Computed values

Task: estimate the r2SCAN+U result for monoclinic francium europium tungsten oxide (FrEuW2O8) [No. 15].
Answer: m_n* at 13° to the bc-plane normal 7.0 m0, electron effective mass along b 14 m0 and electron effective mass in a direction tilted 13 degrees from the c axis 24 m0